First-principles data

According to HSE03, In2S2Se (R-3m) (on the lattice of Sb2S2Se) has a calculated bandgap energy of 1.17 eV.
At the r²SCAN level, tetragonal AlW4Mo5 (#123) (remark: doubtful) shows a density of states within about 0.2 eV of the Fermi energy of 0.669 states/eV per atom.
At the TM level, tetragonal Co8Cu (#139) shows a magnetic moment of 1.50 μB per atom.
At the HSE12s level, rhombohedral KBa2O6I (#148) (remark: doubtful: the cell's symmetry or starting geometry may have kept it from a lower structure) shows a calculated bandgap energy of 5.24 eV.